Task: estimate the r2SCAN result for an O atom (bonded to 1 In, 1 Ga and 2 Zn; to 1 In and 3 Zn without the defect; 2.73 Å from the defect) at interstitial H (charge -1; as H on metal; nearest metals Zn at 1.6 Å, Zn at 1.8 Å, Ga at 3.0 Å, Zn at 3.4 Å and Zn at 3.4 Å) in amorphous InGaZnO4 quenched at 3 K/ps (remark: not checked against measurements; a learned potential made the glass; usually not the lowest form at this charge; includes a lasting rearrangement of the glass; without the cell's charged background, about 0.2 eV higher per unit of positive charge; with the core hole its sign may differ).
Answer: initial-state O 1s core-level binding energy shift relative to the O average in the defect-free film -0.21 eV and O 1s BE shift (initial state only, same atom, defective minus pristine) -0.01 eV